First-principles data

Formula, Space group, Case, Functional, Remark, Result
Pt2YMg4(001) slab, #136, d_slab = 6.7 Å, HSE06, doubtful, density of states within about 0.2 eV of the Fermi level 0.449 states/eV per atom
Ba2Li2PSb(11-20) slab, #187, d_slab = 4.7 Å, r2SCAN+D4, -, electron affinity 1.71 eV
V2CaO4, #63, "titanium at the vanadium position, substituted fraction x = 1/12", PBEsol, doubtful, density of states within about 0.4 eV of the Fermi level 0.426 states/eV per atom
W2CuCaO8, #2, "neutral oxygen vacancy defect (site 3 of 4), 36-atom supercell, referenced to the pure elements", HSE06, doubtful: it includes the strain energy of another functional's geometry, formation energy 3.92 eV
Ba3Ge4(100) slab, #71, d_slab = 10.6 Å, PBEsol+D3(BJ), -, density of states within about 0.2 eV of the Fermi level 0.409 states/eV per atom
AlLu3O6, #148, "neutral interstitial lutetium, supercell size: 40 atoms", r²SCAN, -, largest shift of a host atom 1.113 Å
HfGeO4(010) slab, #18, d_slab = 10.0 Å, r²SCAN, -, ionization energy 6.76 eV
1T-PdTe2, -, "iridium at the palladium position, dopant: Ir, 25%", r2SCAN+SOC, -, density of states within about 0.4 eV of the Fermi level 0.410 states/eV per atom
hafnon (HfSiO4), -, "(110) face, d_slab = 7.0 Å", PBE0@PBE, -, theoretical smallest direct gap 6.863 eV
Ga5P4Sb, I-4, -, r²SCAN, -, hole mass (harmonic mean over directions) 0.202 m_e
Ag2AlGaS4, C2, -, sX-LDA, -, theoretical band gap 2.49 eV
hexagonal Gd2O3, -, "bismuth at the gadolinium position, substituted fraction x = 1/12", PBEsol, -, net spin moment of the cell 77 μB; largest spin moment on one atom 6.846 μB
Ni3Sn-type InTi3, -, "sodium at the titanium position, dopant: Na, 5.56%", SOGGA, -, density of states within about 0.4 eV of the Fermi level 1.305 states/eV per atom
TiMnGa4, P4/mmm, "Nb substituting for Ti, 1 in 4", HSE06, -, substitution energy 0.58 eV
Ga4YLaCa2Si3Ge, #8, -, r²SCAN, -, mean distance from Si to its 3 nearest neighbours 2.416 Å; mean distance from Ge to its 3 nearest neighbours 2.467 Å
MoW3SSe7, #6, -, rVV10, -, theoretical widest gap near the Fermi level 0.843 eV; theoretical gap between filled and empty levels 0.843 eV